First-principles data

Within DFT (PBEsol), a neutral Ga-site vacancy (VGa) (site 2 of 2) in InGa<sub>6</sub>N<sub>7</sub> (indium gallium nitride) (space group R3) (vs. pure elements, 28 atoms/cell) is found to have a formation energy of 7.46 eV.